Simulation summary

Formula  System  Theory  Minimum adsorbate–surface C–Ir distance [Å]  Minimum adsorbate–surface O–Ir distance [Å]  Adsorbate C–H bond length [Å]  Adsorbate C–O bond length [Å]
adsorbed HCHO on Ir(111) with preadsorbed PF$_3$ at 2.9 per nm²  slab area 1.03 × 10⁻¹⁴ cm² per cell  rev-vdW-DF2  2.10  2.17  1.10  1.42